| Crystal | System | Functional | Remark | σ_max (total electron-impact ionization) [Å²] |
|---|---|---|---|---|
| gaseous COBr | name: bromooxocarbon | binary-encounter-Bethe (BEB) theory on Hartree-Fock orbitals with an ωB97M-V threshold | this method missed its lab check | 6.48 |